DFT results

La at the Σ7 (321)[-111] symmetric tilt grain boundary in bcc Mo (areal solute density 1/0.93 nm⁻²) was studied in DFT (r2SCAN) (remark: not checked against measurements), where its surface segregation energy from a substitutional site in bulk Mo, solute at its most stable site on either fracture surface (negative if bound) equals -5.21 eV.

S at the coincidence interface of Mo(110) with N-terminated WC-type TaN(0001) (one solute atom per 1.05 nm², matched at 15:14 surface cells, rotated by 0.4°, TaN strained by 1.4% and -0.7%) was studied in DFT (r2SCAN) (remark: not checked against measurements; an idealized interface, with no sites tried inside the TaN; the fracture surfaces are metastable; the host has moments that may be an artifact), where its fracture-surface segregation energy of a solute in Mo, from a bulk substitutional site to the Mo fracture surface, negative if bound equals -5.18 eV.

Within DFT (r2SCAN), Ge at the coincidence interface of Mo(110) with TiN(001) (one solute atom per 0.84 nm², matched at 12:10 surface cells, rotated by 26.2°, TiN strained by -1.9% and -4.1%) (remark: not checked against measurements; an idealized interface, with no sites tried inside the TiN; the fracture surfaces are metastable) is found to have a fracture-surface segregation energy of a solute in Mo, from a bulk substitutional site to the Mo fracture surface, negative if bound of -3.00 eV.

Within DFT (r2SCAN), Mg at the Mo(110)/β-Si3N4(0001) coincidence interface (area per solute 1.05 nm², supercell with 15:2 surface cells, rotation angle 19.5°, in-plane strains in Si3N4 of 3.6% and 1.5%) (remark: not checked against measurements; an idealized interface, with no sites tried inside the Si3N4; the fracture surfaces are metastable; the parted face has a broken bond, near which the guest sits; includes a transfer of charge that parted faces wouldn't have) is found to have a fracture-surface segregation energy of a solute from a substitutional site in bulk Mo to the Si3N4 fracture surface, negative if bound of -4.05 eV.